Simulation summary

Compound, Case, Functional, Remark, Vertical offset Δz from the highest non-H atom of the pre-adsorption surface [Å]
distorted cubic TaN(100) without adsorbates, "Cl atom (bonded to Mo, and to Ta of the surface; Cl-Mo 2.42 Å, Cl-surface Ta 2.40 Å) of intact adsorbed MoOCl4, coverage 0.65 per nm²", r2SCAN+rVV10, "the thin slab distorts; the surface is metastable, as it has a lower form; partly dissociated, with a bond stretched by over 18%; at best metastable, as a reacted form is lower", 1.9